Q: What does DD-PBE0 give for one N atom replacing one O atom in a-In$_{2}$O$_{3}$ (E$_{F}$ at the CBM, chemical potentials referenced to ½N$_{2}$ and ½O$_{2}$) (remark: a learned potential made the glass; not checked against measurements, and a related check on crystals missed)?
A: The standard deviation of the formation energy over sites, charge state +1 is 0.46 eV and the standard deviation of the formation energy over sites, charge state -1 is 0.26 eV.

Q: What does transition-state theory on r2SCAN+rVV10 give for RuO4 adsorbed on a full inhibitor layer of trichloro(propyl)silane (bound by Si(nPr)Cl3 + H* → SiC3H7Cl2* + HCl; 2.6 per nm²), less one molecule per cell, on non-crystalline Si$_{3}$N$_{4}$ with 4.3 surface NH$_{2}$ and 4.3 surface NH per square nanometer (cell footprint 1.16 nm²) (remark: not checked against measurements; one patch of a glass that a learned potential made; the slab has a lower form; with estimated vibrations)?
A: The Arrhenius desorption activation energy of the intact molecule at 250 °C is 0.50 eV, the log10 of the pre-exponential factor for molecular desorption in s⁻¹ at 250 °C is 15.4, the log10(k$_{des}$/s⁻¹) for molecular desorption at 150 °C is 9.4, the log10(k$_{des}$/s⁻¹) for molecular desorption at 250 °C is 10.6 and the log10(k$_{des}$/s⁻¹) for molecular desorption at 350 °C is 11.3.

Task: estimate the r2SCAN+SOC + Boltzmann transport with a constant mean free path result for ZrCu$_{5}$ [F$\bar{4}$3m, No. 216] (crystal structure from r2SCAN) (remark: not checked against measurements).
Answer: three-axis-averaged transverse orbital Δρ/ρ(0) at Bℓ = 100 T nm (ℓ the mean free path) 0.76 %, three-axis-averaged transverse orbital Δρ/ρ(0) at Bℓ = 1000 T nm (ℓ the mean free path) 28 %, orbital contribution to the longitudinal magnetoresistance at Bλ = 100 T nm, averaged over x, y and z 0.38 % and orbital contribution to the longitudinal magnetoresistance at Bλ = 1000 T nm, averaged over x, y and z 8.6 %

Q: What does DFT-PBEsol give for (Mg, Si) co-doped layered hexagonal AlN with 16.7% Mg and 16.7% Si on the cation sites, layers held flat (zero pressure, one Al$_{32}$Mg$_{8}$Si$_{8}$N$_{48}$ SQS) (remark: not checked against measurements)?
A: The energy relative to the wurtzite-type (B4) structure is 203.9 meV per formula unit.

Task: estimate the r2SCAN on r2SCAN+rVV10 geometries result for reacted PH3 (split into HP (on W) and 2 × H (on W)) on W(110) (clean surface) (adsorbate coverage of 0.88 per nm²) (remark: other products may be lower).
Answer: Φ (with adsorbate) 4.64 eV

Task: estimate the transition-state theory on r2SCAN+rVV10 result for the reaction Hf(NMe2)4 → Hf(NMe2)3* + NMe2* (Hf(NMe2)4 = tetrakis(dimethylamido)hafnium) at a full inhibitor layer of aniline (bound by aniline + OH* → C6H6N* + H2O; 4.2 per nm²), less one molecule per cell, on Cu2O(100) with 5.6 bridging OH per nm² (a model of copper's native oxide) (1.43 nm² cell, gas at 10 Pa) (remark: not checked against measurements; from a constrained structure, not a true saddle; the top may be a constrained point on the way into the layer; with estimated vibrations).
Answer: log10 of the prefactor of the reaction from the adsorbed state in s⁻¹ at 250 °C 8.8 and log10 of the rate constant from the adsorbed state in s⁻¹ at 250 °C -10.7

Task: estimate the HSE06 ΔSCF on r2SCAN geometries result for an oxygen–beryllium divacancy in alpha-BeO (charge -2, atom: O with 3 Be at 1.54 to 1.55 Å, 1.8 Å from the defect) (remark: such values missed their lab check).
Answer: O 1s core-level binding energy shift from the defect-free crystal -2.79 eV

Q: What does LAK on r2SCAN geometries give for an In atom (with a share of the trapped electrons; neighbours O at 2.10, 2.25, 2.26 and 2.30 Å; nearest metal In at 2.74 Å; 1.98 Å from the defect) at an O vacancy holding one H (charge -1; as H on metal; the missing O was bonded to 2 In and 1 Ga; nearest metals In at 1.6 Å, In at 2.0 Å, In at 2.9 Å, In at 3.5 Å and Ga at 3.5 Å) in reduced-density amorphous InGaZnO$_{4}$ (ρ = 5.24 g cm⁻³) (remark: such values missed their lab check, which had only other elements; a learned potential made the glass; metals trap two of the electrons, and in HSE06 such forms are almost never as stable as charge +1)?
A: The C_Q(¹¹⁵In) is -383 MHz and the EFG asymmetry parameter η is 0.32.

Q: What does r2SCAN+rVV10 give for a free-standing (001) film of 6 cation layers cut from monoclinic (P21/c) Hf0.5Zr0.5O2 (Hf and Zr in alternate planes, with 2 × (O replaced by NH) on each face per 27 Å² cell) (remark: not checked against measurements; sensitive to the arrangement of H)?
A: The magnitude of the vacuum-level step across the film is 0.41 eV and the change in ionization potential relative to the bare film (from the bulk VBM, averaged over both surfaces) is -1.67 eV.

Q: What does HSE06-D3(BJ)//r2SCAN+rVV10 give for the reaction C2H5O* + H2 → EtOH + H* at a full inhibitor layer of ethanol (bound by EtOH + OH* → C2H5O* + H2O; 4.1 per nm²) on amorphous TiO2 with 4.1 OH per nm² (1.46 nm² cell) (remark: r2SCAN+rVV10 missed its lab check on layers' densities and losses; one patch of a glass that a learned potential made)?
A: The activation barrier from the adsorbed state is 1.34 eV, the ΔE‡ relative to the separated reactants is 1.23 eV, the E(adsorbed products) − E(separated reactants) is 0.92 eV, the E(separated products) − E(separated reactants) is 1.35 eV and the desorption energy E$_{des}$ of the gas-phase product is 0.43 eV.

Q: What does DFT-r2SCAN give for P21/c Hf$_{0.5}$Zr$_{0.5}$O$_{2}$ with 3.12% of the cations replaced by Ca, charge-balanced by O vacancies at 1.56% site concentration (film constrained in plane to the (001) net of the polar phase, biaxially strained by +1%, own lowest-energy orientation, alloy modeled by one Zr$_{16}$Hf$_{15}$CaO$_{63}$ SQS) (remark: not checked against measurements)?
A: The energy difference from the polar Pca2_1 film, E − E$_{film}$(Pca2_1) is -44.0 meV per formula unit.

Task: estimate the PBE0-D3(BJ)//ωB97X-D3(BJ) result for the gas-phase dissociative ionization e⁻ + As(vinyl)3 → As(vinyl)2 + C2H3⁺ + 2 e⁻ (remark: not checked against measurements).
Answer: thermochemical reaction threshold ΔE(0 K) 11.45 eV